Simulation summary

We ran r2SCAN on Na2MgSnBr6 (R3) and found that its hole effective mass (harmonic mean over directions) is 3.404 m_0. When Al2 Ga2 P7 Sb3 (Imm2) is calculated with SevenNet-0 (machine-learned potential), the G_VRH is 12.72 GPa, the isotropic Young's modulus in the Voigt–Reuss–Hill (VRH) scheme is 35.62 GPa, the νH is 0.400, the longitudinal sound speed in the polycrystalline material is 4.436 km/s, the polycrystalline shear wave velocity is 1.808 km/s and the elastic Debye temperature θD is 212.3 K. When quartz (SiO₂) (P3₂21) is calculated with PET-OMat-S (machine-learned potential), the mean κ_lat (T = 300 K) is 5.712 W/(m K), the basal-plane (⊥ c) lattice thermal conductivity at T = 300 K is 4.514 W/(m K), the c-axis κ_lat at 300 K is 8.110 W/(m K) and the average κL at 300 K (isotopically pure) is 5.725 W/(m K). Measurements on SiO2 (P3221) find a thermal conductivity of 9 W/(m K) (quartz), a thermal conductivity of 6.5 W/(m K) (α-quartz, single crystal, in the basal plane) and a thermal conductivity of 10.4 W/(m K) (low quartz, single crystal, along c, 298 K). We ran MACE-MPA-0 (machine-learned potential) on Al3 Co4 Fe1 (P4/mmm) (constrained to the FeCo₄Ga₃ lattice) and found that its wavenumber of the lowest-lying optical phonon at the Brillouin zone centre (negative if imaginary) is 114.1 cm⁻¹. We ran SevenNet-l3i5 (machine-learned potential) on Cd2Si2PSbAs2 (C2) and found that its cell volume per atom is 25.4 Å³ per atom. We ran LDA on Mg5HgO6 (P-3m1) and found that its effective mass of electrons is 0.46 m_0. When Ir4 Mg3 Zr1 (P4/mmm) is calculated with LDA, the density of electronic states g(E) within roughly 0.2 eV on either side of the Fermi level is 0.364 states/eV per atom. We ran r2SCAN on Pd1 V5 (Cmmm) and found that its unit-cell edge length a is 4.376 Å, its unit-cell edge length b is 12.28 Å, its length of lattice vector c is 3.000 Å, its mass per unit volume is 7.442 g/cm^3, its mean distance to the closest neighbouring atom is 2.498 Å and its minimum first-shell coordination distance d_min of Pd is 2.638 Å. We ran r²SCAN+SOC on Ga1 Pt2 Sr2 (C2/m) and found that its density of electronic states g(E) within roughly 0.4 eV on either side of the Fermi level is 0.413 states/eV per atom. We ran PET-MAD-S 1.6 (machine-learned potential) on Al3 Ga1 P2 Sb2 (R3m) and found that its wavenumber of the lowest-lying optical phonon at the Brillouin zone centre (negative if imaginary) is 45.06 cm⁻¹. We ran MACE-MPA-0 (machine-learned potential) on Ge2 Ni1 Pt1 Si2 (R3̄m) (+1.2% [0001] uniaxial strain) (remark: without LO-TO splitting) and found that its highest phonon wavenumber at q = 0 (without LO–TO splitting) is 259 cm⁻¹. We ran HSE06 on F6 Fe1 Li1 (R3̄) (remark: without LO-TO splitting) and found that its highest phonon wavenumber at q = 0 (without LO–TO splitting) is 685 cm⁻¹. We ran r²SCAN-L on Ge1 I2 Sr4 Te1 (P2/m) and found that its heat of formation is -1.50 eV/atom. When GaSF (R3m) (at 4 GPa) is calculated with DD-RSH-CAM, the theoretical lowest direct bandgap is 5.876 eV. When Al2 In1 N5 Sc2 (R3̄m) is calculated with HSE06, the theoretical lowest direct bandgap is 2.869 eV and the hole effective mass (harmonic mean over directions) is 0.611 m_0. We ran HSEsol on L12 CrNi3 (Pm-3m) and found that its cell volume per atom is 11.3 Å³ per atom.